Calculated properties

We ran PBEsol on NiCu$_2$AgAl (Pm, No. 6) and found that its net magnetic moment is 0.04 μB per atom.
We ran PBEsol on a (010)-oriented film of CaPtGa$_2$ (thickness ~10 Å, Eu replacing the outermost Ca atoms) and found that its net magnetic moment is 0.88 μB per atom.
When Co2Ni3Cu2 (Cm) is calculated with r²SCAN, the net magnetic moment is 0.81 μB per atom.
When Co$_5$NiB$_2$ (C2, No. 5) is calculated with r²SCAN, the net magnetic moment is 0.98 μB per atom.
We ran PBEsol on the (010) surface plane of Co$_2$P$_2$O$_7$ (P2$_1$/c, No. 14) (film thickness 14.5 Å) (remark: not the ground state) and found that its net magnetic moment is 0.55 μB per atom.
We ran PBEsol on a (11$\bar{2}$0)-oriented film of Ti$_2$SnN (slab thickness of about 8 Å, indexed in the ordered cell, Sn atoms nearest the surface replaced with Si) and found that its net magnetic moment is 0.03 μB per atom.
We ran r²SCAN on the (101) surface plane of Mn$_4$FeNi$_5$ (P4/mmm, No. 123) (film thickness 10.7 Å) and found that its net magnetic moment is 2.29 μB per atom.
We ran HSE06 on the (001) surface of Ir2Ni (Pnma) (3.9 Å film) and found that its net magnetic moment is 0.58 μB per atom.
We ran PBEsol on the (10-10) surface of CePd2In (P63/mmc) (8.0 Å film) and found that its net magnetic moment is 0.18 μB per atom.
We ran optB88-vdW on Mn2Ni4Au2N (I4/mmm) (remark: not the ground state) and found that its net magnetic moment is 0.91 μB per atom.
We ran r²SCAN on the (001) surface plane of rock-salt PuSb (film thickness 6.2 Å) and found that its net magnetic moment is 2.50 μB per atom.
We ran optPBE-vdW on Co$_{11}$NiZn$_4$C$_2$ (I4mm, No. 107) and found that its net magnetic moment is 0.59 μB per atom.
When LiFeHfTiO$_6$ (R3, No. 146) is calculated with MS2, the net magnetic moment is 0.50 μB per atom.
We ran LDA on Mn$_5$Si (P4/mmm, No. 123) and found that its net magnetic moment is 0.00 μB per atom.
When the (001) surface plane of FeTeO$_3$F (P2$_1$/c, No. 14) (film thickness 6.2 Å) is calculated with HSE06 (remark: not the ground state), the net magnetic moment is 0.83 μB per atom.
When the (001) surface of Cr4AlTe8 (F-43m) (16.6 Å film) is calculated with r²SCAN, the net magnetic moment is 0.85 μB per atom.